DFT results

In3 O2 Sc9 in P-3m1 was studied in r2SCAN meta-GGA, where its incompressibility equals 88 GPa.
Within RPBE, Al5 Cu5 Y2 in Pmmm is found to have an energy of nitrogen adsorption with the revised Perdew–Burke–Ernzerhof (RPBE) functional of -1.16 eV.